{"formula": "trigonal CoLiNaS2", "sg": "P3m1, No. 156", "xc": "r²SCAN+rVV10", "volume [Å³ per atom]": 17.4}